GB diffusion of Pd in the Σ5 (210)[001] symmetric tilt GB of fcc Cu
functional: DFT-r2SCAN
remark: this method missed its lab check
migration barrier of the Pd_Cu–V_Cu complex in the [001] direction: 0.81 eV
migration barrier of the Pd_Cu–V_Cu complex in the [1-20] direction: 0.86 eV
migration energy of the Pd interstitial or interstitialcy along [001]: 1.22 eV
migration energy of the Pd interstitial or interstitialcy along [1-20]: 1.54 eV